SnGeSi in P3m1, trigonal, neutral missing germanium atom (next to 3 Ge and 1 Si), 36-atom cell, from the pure elements by r2SCAN (remark: doubtful: it includes the strain energy of another functional's geometry) -> energy of formation 3.05 eV
Ge2SSe in Cm, neutral S-on-Se antisite, 36-atom cell, from the pure elements by MACE-MPA-0 (machine-learned potential) -> energy of formation 0.00 eV
V-Ir compound VIr3 in I4/mmm, tetragonal, neutral missing iridium atom (site 1 of 2), 32-atom cell, Ir-rich by r2SCAN -> energy of formation 3.05 eV
InAlSbBi in R3m, rhombohedral, neutral aluminum-on-antimony antisite, 28-atom cell, from the pure elements by PET-OMat-S+D3(BJ) (machine-learned potential) -> energy of formation 1.71 eV
WMoSeTe3 in P3m1, neutral Mo vacancy, 24-atom cell, from the pure elements by rev-vdW-DF2 -> energy of formation 3.62 eV
manganese monoxide in R-3m, rhombohedral, neutral missing oxygen atom, 28-atom cell, Mn-rich by vdW-DF (remark: doubtful: it includes the strain energy of another functional's geometry) -> energy of formation 0.94 eV
Al7As4Sb3 in R3m, rhombohedral, neutral missing aluminum atom (site 2 of 7), 42-atom cell, from the pure elements by PBE+D3(BJ) (remark: doubtful: it includes the strain energy of another functional's geometry) -> energy of formation 1.98 eV
TiAl3O6 in R3, neutral Al vacancy (site 3 of 3), 40-atom cell, from the pure elements by PBEsol -> energy of formation 0.65 eV
Na3BiSe4 (sodium bismuth selenide) in I-43m, cubic, neutral selenium-on-bismuth antisite, 32-atom cell, from the pure elements by WC (remark: doubtful: it includes the strain energy of another functional's geometry) -> energy of formation 0.96 eV
Sc5In2N7 (scandium indium nitride) in C2/m, monoclinic, neutral missing scandium atom (site 2 of 3), 42-atom cell, from the pure elements by PBEsol (remark: doubtful: it includes the strain energy of another functional's geometry) -> energy of formation 9.24 eV
Be4CuZn in F-43m, neutral Cu vacancy, 48-atom cell, from the pure elements by PBE+D3 (remark: doubtful: it includes the strain energy of another functional's geometry) -> energy of formation 1.85 eV
Pt-In-Al compound PtInAl in I-4m2, tetragonal, neutral missing indium atom, under +3.6% of biaxial strain in the (001) plane, 24-atom cell, from the pure elements by MACE-MPA-0 (machine-learned potential) -> energy of formation 2.04 eV
cubic gallium(III) phosphide, neutral missing gallium atom, 32-atom cell, Ga-rich by MACE-MPA-0 (machine-learned potential) -> energy of formation 2.51 eV
AuCuSn2 in P-6m2, neutral Au vacancy, 32-atom cell, from the pure elements by PBE -> energy of formation 0.80 eV
ordered W0.5Mo0.5SeTe in P3m1, trigonal, neutral missing tellurium atom (next to 3 Mo), 24-atom cell, from the pure elements by r2SCAN+rVV10 -> energy of formation 2.60 eV
PdCu2O4 (palladium copper oxide) in C2/c, monoclinic, neutral missing copper atom (site 1 of 2), 28-atom cell, from the pure elements by PBEsol -> energy of formation 3.06 eV
ordered InGa0.5Al0.5O3 in P-6m2, hexagonal, neutral missing oxygen atom (next to 1 Al), 30-atom cell, from the pure elements by PBE -> energy of formation 4.44 eV
Hf2Ta3C5 (hafnium tantalum carbide) in Immm, orthorhombic, neutral missing tantalum atom (site 2 of 2), 30-atom cell, from the pure elements by PBE (remark: doubtful: it includes the strain energy of another functional's geometry) -> energy of formation 5.22 eV
Zn3Cd3S5Se in P3m1, trigonal, neutral missing zinc atom (site 1 of 3), 36-atom cell, from the pure elements by PBEsol -> energy of formation 3.83 eV
NbSnS2 (niobium tin sulfide) in P63/mmc, hexagonal, neutral missing niobium atom, 32-atom cell, from the pure elements by PET-MAD-S 1.6 (machine-learned potential) -> energy of formation 4.90 eV
L12 Pt3Mn in Pm-3m, cubic, neutral missing platinum atom, 32-atom cell, Mn-rich by r2SCAN+rVV10 (remark: doubtful: it includes the strain energy of another functional's geometry) -> energy of formation 1.58 eV
ordered HfSn0.5Si0.5O4 in I-4m2, tetragonal, neutral missing hafnium atom (4-fold site), 48-atom cell, from the pure elements by PET-OMat-S (machine-learned potential) -> energy of formation 16.43 eV
A15 trimolybdenum silicide, neutral missing molybdenum atom, 32-atom cell, Si-rich by LDA -> energy of formation 1.96 eV
boron nitride in P-6m2, hexagonal, neutral interstitial lithium, 48-atom cell, B-rich by PBEsol (remark: doubtful: it includes the strain energy of another functional's geometry) -> energy of formation 1.87 eV
RuNiGe4 (ruthenium nickel germanide) in R-3m, rhombohedral, neutral missing ruthenium atom, 24-atom cell, from the pure elements by LDA (remark: doubtful: it includes the strain energy of another functional's geometry) -> energy of formation 1.11 eV
ordered Hg0.4Zn0.6S in Cm, monoclinic, neutral missing mercury atom (site 1 of 2), 30-atom cell, from the pure elements by PBEsol -> energy of formation 1.95 eV
ordered CuIn0.5Ga0.5O2 in P-3m1, trigonal, neutral missing oxygen atom (next to 1 Cu and 3 Ga), 32-atom cell, from the pure elements by MACE-MPA-0 (machine-learned potential) -> energy of formation 4.43 eV
thallium arsenic selenide in R3m, rhombohedral, neutral arsenic-on-selenium antisite, 28-atom cell, from the pure elements by r2SCAN -> energy of formation 1.68 eV
MgB2TiO6 in R-3, neutral B vacancy, 40-atom cell, from the pure elements by PBEsol -> energy of formation 10.53 eV
zirconium carbosulfide MAX phase in P63/mmc, hexagonal, neutral native sulfur interstitial, 32-atom cell, from the pure elements by PET-OMAD-S (machine-learned potential) -> energy of formation 4.65 eV
TaLi2PO6 in R3, rhombohedral, neutral missing phosphorus atom, 40-atom cell, from the pure elements by PBEsol -> energy of formation 15.53 eV
ordered LiTa0.5Nb0.5O3 in R3, rhombohedral, neutral missing niobium atom, 40-atom cell, from the pure elements by PET-OMat-S (machine-learned potential) -> energy of formation 16.44 eV